crystal & theory & remark & result \\
\hline
Ir$_4$Si$_5$(100) (P2$_1$/m)/InAs(110) (F$\bar{4}$3m) & r2SCAN+rVV10 & - & closest atomic contact across the interface 2.33 Å; interface dipole 0.21 eV \\
TiB(001) (Pnma)/RbN$_3$(001) (I4/mcm) & r2SCAN+rVV10 with HSE06 band edges & this method failed a lab check: a barrier's change between two metals on one substrate & n-type barrier height 2.30 eV; p-type barrier height 3.26 eV \\
R-3m NaInS2(10-14) on Pmc21 AlInN2(010) [wurtzite (10-10)] & r2SCAN+rVV10 & - & work per unit area to separate the interface into two free surfaces 0.99 J m⁻²; closest atomic contact across the interface 2.22 Å; interface dipole -0.30 eV \\
Fm-3m TiN(100) on P63/mmc MnTe(10-10) & r2SCAN+rVV10 with HSE06 band edges & this method failed a lab check: a barrier's change between two metals on one substrate & n-type barrier height 0.23 eV; p-type barrier height 0.84 eV \\